First-principles data

PdSnGe (P4/nmm) was studied in r²SCAN, where its magnetic moment per atom equals 0.00 μB/atom. Within r²SCAN, Mn6MoO12 (R-3) is found to have a magnetic moment per atom of 0.00 μB/atom. Within r2SCAN+rVV10, Ho2CrO2S4 (P21/c) (remark: 4f moments left out) is found to have a magnetic moment per atom of 0.22 μB/atom. Within r²SCAN, Fe3Ga (Pm-3n) is found to have a magnetic moment per atom of 1.90 μB/atom. Within r2SCAN+U, Mg5VO6 (C2/m) is found to have a magnetic moment per atom of 0.00 μB/atom. Within r2SCAN+U, CaPbMn2O6 (Pmc2_1) is found to have a magnetic moment per atom of 0.60 μB/atom. V2Se (P4/nmm) was studied in r2SCAN+rVV10 (remark: the magnetic order is undecided), where its magnetic moment per atom equals 0.00 μB/atom. Within r²SCAN, ordered Mg0.5Zn2.5Os (Amm2) is found to have a magnetic moment per atom of 0.00 μB/atom. Within r²SCAN, ordered Sn0.8Si0.2 (P-3) is found to have a magnetic moment per atom of 0.00 μB/atom. Ni2Au (P2/c) was studied in r²SCAN (remark: the magnetic order is undecided), where its magnetic moment per atom equals 0.49 μB/atom. LiAlMo4O8 (Pmc2_1) was studied in r2SCAN+U, where its magnetic moment per atom equals 0.00 μB/atom. Within r²SCAN, ZrTi2Mo2N5 (R-3m) is found to have a magnetic moment per atom of 0.00 μB/atom. CoSbF6 (P3) was studied in r2SCAN+U+rVV10, where its magnetic moment per atom equals 0.00 μB/atom. Within r²SCAN, V3Fe3Sn4 (Cm) (remark: the magnetic order is undecided) is found to have a magnetic moment per atom of 0.28 μB/atom. Within r²SCAN, Ba5SrAuScHf2Ti2O18 (I-4m2) is found to have a magnetic moment per atom of 0.00 μB/atom. Cu5(BO3)Se (Pnma) was studied in r2SCAN+rVV10, where its magnetic moment per atom equals 0.00 μB/atom. HfMo2 (I4/mmm) was studied in r²SCAN, where its magnetic moment per atom equals 0.00 μB/atom. Co3Pt2O7 (P3) was studied in r²SCAN, where its magnetic moment per atom equals 0.09 μB/atom. Within r2SCAN+U, Cu2V2O7 (P-1) is found to have a magnetic moment per atom of 0.00 μB/atom. Y2Zn2O5 (C2/m) was studied in r²SCAN, where its magnetic moment per atom equals 0.00 μB/atom. ordered inverse spinel Mg2VO4 (P4_122) was studied in r²SCAN (remark: the magnetic order is undecided), where its magnetic moment per atom equals 0.14 μB/atom. Li2SrCr2Se5 (P-1) was studied in r²SCAN (remark: the magnetic order is undecided), where its magnetic moment per atom equals 0.60 μB/atom. MgCd2ZnSi4As8 (P-4) was studied in HSE06, where its magnetic moment per atom equals 0.00 μB/atom. CoAsO4 (I4_1md) was studied in r2SCAN+U, where its magnetic moment per atom equals 0.00 μB/atom. Within r2SCAN+U, rubidium ferrite (P2_1/c) is found to have a magnetic moment per atom of 0.00 μB/atom. Within r²SCAN, Mn5Co2Al (P4/mmm) is found to have a magnetic moment per atom of 1.70 μB/atom. MgGa2TiO6 (P6_3mc) was studied in r²SCAN, where its magnetic moment per atom equals 0.00 μB/atom. Within r²SCAN, BaGeO2 (P1) is found to have a magnetic moment per atom of 0.00 μB/atom. MnIr2B (P-6m2) was studied in r²SCAN, where its magnetic moment per atom equals 0.00 μB/atom. GeIr2O7 (Pnma) was studied in r2SCAN+rVV10 (remark: the magnetic order is undecided), where its magnetic moment per atom equals 0.05 μB/atom. InSn2Sb (I-42d) was studied in r2SCAN+rVV10, where its magnetic moment per atom equals 0.00 μB/atom. YCo2Al2B (P4/mmm) was studied in r²SCAN (remark: the magnetic order is undecided), where its magnetic moment per atom equals 0.21 μB/atom.